When TaNbB4 in P6/mmm is calculated with LDA (remark: doubtful), the density of electronic states g(E) within roughly 0.4 eV on either side of the Fermi level is 0.320 states/eV per atom.
When tetragonal Zr6Co4AgAu in I4/mmm is calculated with HSE, the density of electronic states g(E) within roughly 0.4 eV on either side of the Fermi level is 0.827 states/eV per atom.
When monoclinic Cu4In3Bi in C2/c is calculated with r²SCAN, the density of electronic states g(E) within roughly 0.4 eV on either side of the Fermi level is 0.340 states/eV per atom.
We ran AM05 on trigonal Ni5AgIn9 in P31m and found that its density of electronic states g(E) within roughly 0.4 eV on either side of the Fermi level is 0.310 states/eV per atom.
When monoclinic Sr2Hg2As3 in C2/m is calculated with AM05, the density of electronic states g(E) within roughly 0.4 eV on either side of the Fermi level is 0.073 states/eV per atom.
When hexagonal CaLaScCu6 in P6/mmm is calculated with HSE, the density of electronic states g(E) within roughly 0.4 eV on either side of the Fermi level is 0.504 states/eV per atom.
When monoclinic SrRh2SiGe in Cm is calculated with SG4, the density of electronic states g(E) within roughly 0.4 eV on either side of the Fermi level is 0.355 states/eV per atom.
When orthorhombic NbRu2CoAl2 in Pmma is calculated with r2SCAN+rVV10, the density of electronic states g(E) within roughly 0.4 eV on either side of the Fermi level is 0.300 states/eV per atom, the spin polarisation of the electronic states near the Fermi level is 5.08 % and the max. atomic spin moment ms is 0.450 μ_B.